Simulation summary

formula & space group & system & method & remark & result \\
\hline
ZrCu$_{2}$In & - & thin film exposing the (110) face, thickness ≈ 9 Å, Co substituted for the outermost Cu & DFT (PBEsol) & - & average nearest-neighbor distance ⟨d$_{NN}$⟩ 2.567 Å; height difference Δz between the highest and lowest atoms 7.105 Å; distance from a substituent to the closest unsubstituted atom of the slab 2.425 Å \\
zincblende zinc(II) sulfide & - & Re$_{Zn}$, 1 in every 16 substituted & DFT (PBEsol) & - & substitutional energy 4.9 eV \\
Ge3C2 & Imm2 & neutral C vacancy (site 2 of 2), 30-atom cell & r2SCAN meta-GGA & - & density of states N(E) averaged over approximately E$_{F}$ ± 0.4 eV 0.128 states/eV per atom \\
stannite SnHgCu$_{2}$Te$_{4}$ & - & Sc$_{\mathrm{Sn}}$ center, 1 out of 4 & HSE06 hybrid DFT & doubtful: it includes the strain energy of another functional's geometry & substitutional energy -1.6 eV \\
Ba$_{4}$TiCoO$_{8}$ & Cmmm, no. 65 & - & PBEsol+DMFT & - & max. long-lived d moment (PM state) 1.056 Bohr magnetons; maximum instantaneous local moment of a d shell 1.583 Bohr magnetons \\
In$_{2}$Sb$_{4}$Se$_{4}$Te$_{5}$ & Cm, no. 8 & - & r2SCAN+D3(BJ)-ATM & - & theoretical bandgap 0.3 eV \\
BaGa$_{3}$Al$_{4}$ & P4/mmm, no. 123 & - & r2SCAN meta-GGA & - & lattice parameter a 4.571 Å; c lattice constant 8.038 Å \\
Ac$_{2}$MnO$_{2}$Se$_{2}$ & P$\bar{1}$, no. 2 & V$_{Ac}$[0], supercell of 28 atoms & SCAN & - & net spin magnetic moment per cell 1 Bohr magnetons; maximum site-projected spin moment 4.405 Bohr magnetons \\
Sc$_{4}$CuTe & P2$_{1}$/m, no. 11 & Se$_{Te}$, 1 in every 4 substituted & r2SCAN+SOC & - & density of states N(E) averaged over approximately E$_{F}$ ± 0.4 eV 0.948 states/eV per atom \\
Sc$_{3}$RhGaAl$_{2}$Sn$_{2}$ & Amm2, no. 38 & - & r2SCAN meta-GGA & - & density of states N(E) averaged over approximately E$_{F}$ ± 0.4 eV 0.354 states/eV per atom; Hill-averaged shear modulus G$_{H}$ 58.98 GPa; Young's modulus (Voigt–Reuss–Hill average) 145.8 GPa; Poisson's ratio (Hill) 0.236; aggregate compressional wave velocity V$_{P}$ 5.475 km s⁻¹; transverse sound velocity v$_{t}$ of the polycrystalline aggregate 3.219 km s⁻¹ \\
Co$_{7}$Pt$_{6}$ & R$\bar{3}$m, no. 166 & - & DFT (PBEsol) & - & transverse sound velocity v$_{t}$ of the polycrystalline aggregate 2.095 km s⁻¹; θ$_{D}$ from elastic constants 301.4 K \\
(001) BaCa surface & P4/nmm, no. 129 & t$_{film}$ = 9.0 Å & r2SCAN meta-GGA & - & surface energy per unit area 0.3 J/m2 \\
Fr$_{5}$BrClI$_{3}$ & Cm, no. 8 & - & SOGGA & doubtful & hole conductivity effective mass (directional harmonic mean) 1.563 m₀ \\
Tl$_{3}$SbAs$_{2}$Te$_{6}$ & C2/m, no. 12 & - & DFT (PBEsol) & doubtful: it relaxed to a cell whose proportions differ from the given one's by over 8% & Hill-averaged shear modulus G$_{H}$ 22.70 GPa; Young's modulus (Voigt–Reuss–Hill average) 57.07 GPa; highest Γ-point phonon frequency of the simulation cell 145.9 1/cm; ΔE$_{mix}$ vs. R$\bar{3}$m TlAsTe$_{2}$ and R$\bar{3}$m TlSbTe$_{2}$ 4.649 meV/atom; Poisson's ratio (Hill) 0.257; aggregate compressional wave velocity V$_{P}$ 3.041 km s⁻¹ \\
HfPtSe$_{3}$Te & Cm, no. 8 & two-dimensional crystal, N = 2 layers & HISS & - & theoretical E$_{g}$ (direct) 0.855 eV \\
TlNiGaF$_{6}$ & P312, no. 149 & - & HISS & - & maximum site-projected spin moment 1.819 Bohr magnetons \\
(11$\bar{2}$0) NiAgBi$_{2}$ surface & P$\bar{3}$m1, no. 164 & t$_{film}$ = 12.9 Å & vdW-DF-cx & doubtful & density of states N(E) averaged over approximately E$_{F}$ ± 0.2 eV 0.461 states/eV per atom \\
NbRuCoAg & Pmmm & - & DFT (PBEsol) & - & lattice parameter a 3.572 Å; b 3.882 Å; c lattice constant 4.068 Å \\
LiTcF$_{6}$ & Fm$\bar{3}$m, no. 225 & Li$_{Tc}$[0], supercell of 32 atoms & r2SCAN meta-GGA & - & average outward displacement of the defect's nearest neighbors 0.172 Å; maximum host-atom displacement 0.172 Å \\
(100) Sr$_{5}$Zn$_{2}$ surface & C2/c, no. 15 & t$_{film}$ = 9.1 Å & SG4 & - & work function Φ 2.5 eV \\
hexagonal Zr₄AuN₃ & P6₃/mmc, no. 194 & V_{N}⁰ defect (site 2 of 2), 48-atom cell & DFT (PBEsol) & - & density of states N(E) averaged over approximately E$_{F}$ ± 0.4 eV 0.458 states/eV per atom \\
(100) TiPdAu$_{2}$ surface & Pmmn, no. 59 & t$_{film}$ = 4.7 Å & PBEsol+DMFT & - & max. long-lived d moment (PM state) 0.314 Bohr magnetons; maximum instantaneous local moment of a d shell 1.670 Bohr magnetons; quasiparticle mass renormalization 1.264 \\
NbAuAl & P$\bar{6}$m2, no. 187 & Zn$_{Al}$, 1 in every 12 substituted & r2SCAN meta-GGA & - & density of states N(E) averaged over approximately E$_{F}$ ± 0.4 eV 0.567 states/eV per atom \\
Cd$_{6}$SSe$_{4}$Te & C2, no. 5 & - & DFT (PBEsol) & - & cell volume per atom 28 Å3/atom \\